Calculations on Os on Zr's site in monoclinic ZrO2 (P21/c) (charge +1, spin 3/2, about C1 symmetry, nucleus: Zr with 7 O at 2.04 to 2.25 Å, 3.22 Å from the atom with the most spin) with DD-PBE0 on HSE06 geometries (remark: hardly checked against measurements for such a metal; the isotropic part lacks core polarization) yield a ⁹¹Zr anisotropic hyperfine coupling constant b (A∥ = a + 2b) of -0.85 MHz.
With DD-PBE0 on HSE06 geometries, we obtain for the Al–C complex (Al_{Zr}–C_{O}) in ordered Hf0.5Zr0.5O2 (No. 7) (polar orthorhombic phase, Hf and Zr in alternate (001) planes, charge 0, spin 1/2, on the O site with 1 Hf and 2 Zr at a mean 2.11 Å, about C1 symmetry, nucleus: Zr with 7 O at 2.11 to 2.29 Å, 3.09 Å from the atom with the most spin) (remark: the isotropic part lacks core polarization) a ⁹¹Zr anisotropic hyperfine coupling constant b (A∥ = a + 2b) of -1.25 MHz.